Crystal, Symmetry, Functional, C11 [GPa], C12 [GPa], C13 [GPa], C22 [GPa], C23 [GPa], C33 [GPa]
La2FePtO6, No. 2, r2SCAN+U, 227, 165, 103, 282, 121, 214